When CsCaP [P4/nmm] (at 2 GPa) is calculated with r2SCAN+D3(BJ)-ATM+SOC, the volume is 32.0 Å³/atom.